Simulation summary

Crystal & Symmetry & Case & Theory & Remark & Result & observed \\
\hline
Pr2CuSi2 & C2/m & - & DFT-r2SCAN & 4f levels left out & calculated bandgap energy 0.00 eV & - \\
InAs (indium(III) arsenide) & - & - & DFT-r2SCAN & - & formation enthalpy -0.39 eV per atom & formation enthalpy = -58.6 kJ/mol (298 K) \\
Mg2HgCdS4 & I-42m & (001) surface & DFT-r2SCAN & - & specific surface energy 0.71 J/m2 & - \\
BiO₂ (bismuth tetroxide) & C2/c & - & r2SCAN with independent particles and HSE06's gap, at long wavelengths & - & static birefringence Δn (IPA) 0.179; long-wavelength refractive index (IPA) 2.36 & - \\
CuInGeSe4 & I-4 & - & DFT-r2SCAN & - & magnetization M 0.00 μB/atom & - \\
triclinic La₂W₂O₉ & - & - & r2SCANh & - & magnetization M 0.00 μB/atom & - \\
Nd2Zn6Ge3 & P-62m & - & DFT-r2SCAN & 4f moments left out & magnetization M 0.00 μB/atom & - \\
LiEr6S8 & Fm-3m & - & r2SCAN+rVV10 & 4f moments left out & magnetization M 0.00 μB/atom & - \\
CdBe₃Se₄ & R3m & - & DFT-r2SCAN & - & magnetization M 0.00 μB/atom & - \\
NaMn₃S₆ & P3̄m1 & - & DFT-r2SCAN & - & formation enthalpy -0.88 eV per atom & - \\
Cr₄SnSe₈ & F4̄3m & - & DFT-r2SCAN & without scattering by electrons or spins; metallic, and in good metals electrons carry most of the heat; the lattice part leaves out scattering by electrons, so may be too high & r2SCAN-BTE κl ∥ a at 300 K 6.98 W/(m K); κL along b at 300 K (r2SCAN, phonon BTE) 6.98 W/(m K); phonon thermal conductivity along the c axis at 300 K from r2SCAN Boltzmann transport calculations 6.98 W/(m K); average LTC at 300 K excluding isotope scattering, from r2SCAN Boltzmann transport calculations 7.09 W/(m K); lattice thermal conductivity along the most conductive direction at 300 K (BTE, r2SCAN) 6.98 W/(m K) & - \\
Ba6Pt2Zn & C2/m & - & DFT-r2SCAN & - & density 5.26 g/cc; decomposition energy (negative if stable) 106 meV/atom; cohesive energy 3.22 eV per atom; total density of states (TDOS) at EF 0.89 per eV per atom & - \\
CaNi₃(CO₃)₄ & R32 & - & r2SCAN+U & the magnetic order is undecided & magnetization M 0.10 μB/atom & - \\
AgReF₆ & P4₂/mcm & - & DFT-r2SCAN & the magnetic order is undecided & magnetization M 0.00 μB/atom & - \\
Ce₂Tc & Pnma & - & DFT-r2SCAN & - & density 8.34 g/cc; decomposition energy (negative if stable) 9 meV/atom; cohesive energy 4.85 eV per atom; total density of states (TDOS) at EF 1.63 per eV per atom & - \\
hexagonal perovskite Ba₃MgIr₂O₉ & - & - & DFT-r2SCAN & - & formation enthalpy -2.15 eV per atom & - \\
Ti₃Sn₇O₂₀ & Cmmm & - & r2SCAN, of the electrons alone, at long wavelengths & - & birefringence Δn 0.146; real part of the refractive index 2.190 & - \\
Hg₆Tl & P4/mmm & - & r2SCAN, with independent particles & - & film k at 193 nm 1.05; film refractive index at 193 nm 0.67 & - \\
MgPtGa₄ & Cmcm & - & r2SCAN+rVV10 & - & magnetization M 0.00 μB/atom & - \\
Rb₂WO₄ (dirubidium tungstate) & C2/m & - & DFT-r2SCAN & - & K0 29 GPa & - \\
defect chalcopyrite cadmium indium selenide & - & - & a model fitted to full electron-phonon transport (PBEsol, on bands fitted to HSE06's, with spin-orbit coupling) & - & peak directionally averaged thermoelectric power factor for holes, predicted by a model fit to full matrix elements 6.0 μW/(cm K²) & - \\
(112̄3)-oriented Zr₃NbCo₈ surface & R3m & - & DFT-r2SCAN & - & specific surface energy 2.46 J/m2 & - \\
Bi4MgTe7 & P-3m1 & - & DFT-r2SCAN & - & e-ph coupling parameter for 0.05 excess electrons per atom using the r²SCAN functional 1.103; r2SCAN logarithmically averaged phonon energy ħω_log with 0.05 added electrons per atom 5.2 meV; anisotropic Tc at a doping of 0.05 electrons per atom (r2SCAN) 6.7 K; r2SCAN superconducting transition temperature at a doping of 0.05 electrons per atom 5.3 K & - \\
(210)-oriented YBiTe surface & Pnma & - & r2SCAN+rVV10 & - & specific surface energy 0.75 J/m2 & - \\
Ta₄GaSi & P4/mcc & - & DFT-r2SCAN & - & bandwidth of hyperbolic dispersion 0.00 eV; C* 2; L* value 78; a* value -1; yellowness (b*) 2; lowest principal plasma energy 2.62 eV & - \\
ScAl2CON & R-3m & - & DFT-HSE06 & - & magnetization M 0.00 μB/atom & - \\
CdSn2As2 & I41/amd & - & DFT-r2SCAN & - & density 5.53 g/cc; decomposition energy (negative if stable) 57 meV/atom; cohesive energy 2.77 eV per atom; total density of states (TDOS) at EF 0.21 per eV per atom & - \\
skutterudite Ge₃Ir₂Se₃ & - & - & DD-r2SCANH with spin-orbit coupling & - & calculated bandgap energy 1.35 eV & - \\
Li₂BiNi₃O₈ & R3̄ & - & r2SCAN+U & - & density 5.86 g/cc; decomposition energy (negative if stable) 24 meV/atom & - \\
ScCoGa₅ & P4/mmm & - & r2SCAN, from the Fermi surface & - & average unscreened plasma frequency 4.74 eV & - \\
(112̄2)-oriented ε-triiron carbide surface & - & - & DFT-r2SCAN & - & specific surface energy 2.25 J/m2 & - \\
(210)-oriented orthorhombic TiNiSi surface & Pnma & no spin & DFT-r2SCAN & - & workfunction 4.61 eV & - \\